When a neutral titanium-on-indium antisite (Ti(In)) in Ti2InC MAX phase (supercell size: 32 atoms, reference: pure elements) is calculated with PBE (remark: doubtful: it includes the strain energy of another functional's geometry), the formation energy E_f is 1.12 eV. We ran PBEsol on the neutral lithium interstitial (Li(i)) in hexagonal Ba2Ag2CS (P-6m2) (24-site supercell) (remark: doubtful) and found that its density of states N(E) averaged over approximately E_F ± 0.4 eV is 0.262 states/eV per atom. We ran PBEsol on monoclinic GdGaO3 (C2/m) and found that its Debye temperature Θ_D from the average sound velocity is 395.5 K. When a (110)-oriented surface of monoclinic WMoN (P2/m) (9.9 Å slab) is calculated with PBE, the surface formation energy is 2.27 J/m2.